Co₂MgO₄ (Pnma) was studied in r2SCAN, Reuss's bound at 300 K, where its r2SCAN-calculated K_Reuss at 300 K equals 223.5 GPa.
Within r2SCAN, Reuss's bound at 300 K, Au₃Tm₃Sb₄ (I4̄3d) is found to have a r2SCAN-calculated K_Reuss at 300 K of 85.9 GPa.
CdMg₄S₅ (R3̄m) was studied in r2SCAN, Reuss's bound at 300 K, where its r2SCAN-calculated K_Reuss at 300 K equals 75.4 GPa.
CaPtSn2O6 (Cmmm) was studied in r2SCAN, Reuss's bound at 300 K, where its r2SCAN-calculated K_Reuss at 300 K equals 168.8 GPa.
RhBO3 (R-3c) was studied in r2SCAN, Reuss's bound at 300 K, where its r2SCAN-calculated K_Reuss at 300 K equals 211.0 GPa.
AlIr₃Y₂ (R3̄m) was studied in r2SCAN, Reuss's bound at 300 K, where its r2SCAN-calculated K_Reuss at 300 K equals 165.4 GPa.
Ca4Ta2O9 (P-3c1) was studied in r2SCAN, Reuss's bound at 300 K, where its r2SCAN-calculated K_Reuss at 300 K equals 121.1 GPa.
Within r2SCAN, Reuss's bound at 300 K, Zn2PdO3 (P-4m2) is found to have a r2SCAN-calculated K_Reuss at 300 K of 152.4 GPa.
CaSnN2 (R-3m) was studied in r2SCAN, Reuss's bound at 300 K, where its r2SCAN-calculated K_Reuss at 300 K equals 150.7 GPa.
Within r2SCAN, Reuss's bound at 300 K, ScCu₇La₆O₁₄ (R3̄) is found to have a r2SCAN-calculated K_Reuss at 300 K of 108.0 GPa.
In the lab, MgO (periclase, Fm-3m) shows a bulk modulus of 163 GPa (adiabatic). Within r2SCAN, Reuss's bound at 300 K, MgO (F-43m) is found to have a r2SCAN-calculated K_Reuss at 300 K of 121.1 GPa.
Within r2SCAN, Reuss's bound at 300 K, CaPd3Se4 (Pm-3n) is found to have a r2SCAN-calculated K_Reuss at 300 K of 84.8 GPa.